Simulation summary

At the harmonic transition-state theory on rev-vdW-DF2 level, the reaction (CH3)2NNH2* → N(CH3)2* + NH2* on Ir(111) precovered with 1.9 (MeCp) per nm² (lateral cell area: 1.61 nm²) (remark: this method missed its lab check on clean surfaces' barriers; may be too fast, as any rise to the separated fragments isn't counted) shows a log₁₀ of the forward rate constant k$_f$ (s⁻¹) at 200 °C of 9.8, a log₁₀ of the forward rate constant k$_f$ (s⁻¹) at 300 °C of 10.2 and a log₁₀ of the forward rate constant k$_f$ (s⁻¹) at 400 °C of 10.5. At the harmonic transition-state theory on RPBE//rev-vdW-DF2 level, the bond-breaking step NH$_3$* → NH$_2$* + hydrogen adatom on ruthenium (0001) with a preadsorbed PF$_3$ density of 2.9 nm⁻² (lateral cell area: 1.02 nm²) shows a log₁₀ of the forward rate constant k$_f$ (s⁻¹) at 200 °C of -1.1, a log₁₀ of the forward rate constant k$_f$ (s⁻¹) at 300 °C of 1.3, a log₁₀ of the forward rate constant k$_f$ (s⁻¹) at 400 °C of 3.0 and a log10(k$_{rev}$/s⁻¹) at 300 °C, per site at unit coverages of 2.1. According to harmonic transition-state theory on optB88-vdW//rev-vdW-DF2, the reaction HCOOH* → HCO* + OH* on Mo(321) precovered with 1.2 PhEt per nm² (1.67 nm² cell, PhEt: ethylbenzene) (remark: the same calculation in rev-vdW-DF2 missed its lab check on clean surfaces' barriers) has a log₁₀ of the forward rate constant k$_f$ (s⁻¹) at 200 °C of 11.2, a log₁₀ of the forward rate constant k$_f$ (s⁻¹) at 300 °C of 11.5, a log₁₀ of the forward rate constant k$_f$ (s⁻¹) at 400 °C of 11.7 and a log10(k$_{rev}$/s⁻¹) at 300 °C, per site at unit coverages of -4.6. At the harmonic transition-state theory on r2SCAN+rVV10//rev-vdW-DF2 level, the reaction cod* → cyclo[CH$_2$CH$_2$CHCHCH$_2$CHCHCH]* + H* on Rh(100) (cod: 1,5-cyclooctadiene) (remark: the same calculation in rev-vdW-DF2 missed its lab check on barriers) shows a log₁₀ of the forward rate constant k$_f$ (s⁻¹) at 200 °C of 12.7, a log₁₀ of the forward rate constant k$_f$ (s⁻¹) at 300 °C of 12.7, a log₁₀ of the forward rate constant k$_f$ (s⁻¹) at 400 °C of 12.7, a log10(k$_{rev}$/s⁻¹) at 300 °C, per site at unit coverages of 6.1 and a common logarithm of the reaction probability per molecule striking the surface from the gas at 300 °C of 0.0.